First-principles data

NbWS4, sheet | DFT (PBE) | near-Fermi-level density of states (DOS, window half-width ≈ 0.4 eV): 0.431 states/eV per atom
ZnLa₂P₂Te in P-6m2, hexagonal, (11-20) facet, 4.6 Å thick layer | DFT (PBE) | surface energy γ: 0.49 J/m^2
Fe6PtNi in Fm-3m, neutral Fe-on-Ni antisite, 32-atom cell | DFT (PBE) | near-Fermi-level density of states (DOS, window half-width ≈ 0.4 eV): 1.135 states/eV per atom | near-EF spin polarization: -51.67 % | M_tot per cell: 69.22 Bohr magnetons | maximum local spin moment: 2.714 Bohr magnetons
CoNiAl2 in P21, (100) surface, 13.7 Å film | DFT (r2SCAN) (remark: doubtful: it includes the strain energy of another functional's geometry) | surface energy γ: 2.00 J/m^2
NiSn in Pnma, orthorhombic, (1 0 0) facet, 8.8 Å thick layer | DFT (LDA) | calculated band gap: 0.00 eV
TeSe₅ in C2, monoclinic | DFT (PBE) | me*: 0.18 m_e
Ge₃Sb₂Se₆ in Cm, monoclinic, Sn(Sb) defect (site 1 of 2), site fraction 1/6 | DFT (LDA) | near-Fermi-level density of states (DOS, window half-width ≈ 0.4 eV): 0.153 states/eV per atom
brookite (TiO₂), (0 1 0) facet, 13.9 Å thick layer | DFT (PBE) | mean nearest-neighbor separation: 1.880 Å | slab thickness between the outermost nuclei: 13.51 Å | smallest interatomic separation: 1.794 Å
PtNi₂, film with its surfaces parallel to the (110) planes, approx. thickness: 8 Å, orientation: {100} (parent cubic basis) | DFT (PBEsol) | unit-cell parameter a: 3.738 Å | cell parameter along the b axis: 10.37 Å | mean nearest-neighbor separation: 2.427 Å | height difference Δz between the highest and lowest atoms: 5.629 Å
ordered W₀.₂₅Mo₀.₇₅S₂ in Pmm2, orthorhombic, V(Mo)⁰ defect (site 1 of 3), 24 atoms per supercell | PBE+D3(BJ) (remark: doubtful: the moment doesn't fit the electron count, so bands are partly filled on this k-mesh) | calculated HOMO-LUMO gap: 0.000 eV
Cs₂BiSbO₄ in C2, monoclinic, N(O) defect (next to 1 Sb), 12.5% N doping | DFT (PBE) | unit-cell parameter a: 8.456 Å | cell parameter along the b axis: 9.949 Å | unit-cell parameter c: 5.950 Å | average distance from the dopant site to its nearest neighbor: 2.015 Å | atomic volume change ΔΩ/Ω0: 1.763 %
Hg4ZnSe5 in R3m, (11-20) surface, 6.4 Å film | RPBE | calculated band gap: 1.33 eV
Li₂AgPb, film with its surfaces parallel to the (110) planes, thickness ≈ 9 Å, Na substituted for the outermost Pb | DFT (PBEsol) | near-Fermi-level density of states (DOS, window half-width ≈ 0.2 eV): 0.382 states/eV per atom
GeSb₂Te₄ in R3m, rhombohedral, isolated sheet, 1 layer thick | DFT (LDA) (remark: doubtful) | VBM depth below vacuum: 4.70 eV
Mg2SnGeO6 in R3, neutral Sn-on-Ge antisite, 40-atom cell, from the pure elements | PET-OMAD-S (machine-learned potential) | energy of formation: 0.46 eV
InGa5N6 in P31m | PET-MAD-S 1.6+D3(BJ) (machine-learned potential) | formation enthalpy: -0.62 eV/atom